Within r²SCAN ΔSCF, a Zn atom (neighbours O at 2.00, 2.01, 2.07, 2.11 and 2.12 Å; nearest metal Zn at 3.08 Å) in InGaZnO4 quenched into the amorphous state at 3 K ps⁻¹ (no defects, quench #1) (remark: not checked against measurements; a learned potential made the glass) is found to have a Zn 2p core-level shift (CLS) from the mean Zn binding energy in the pristine film of -0.12 eV.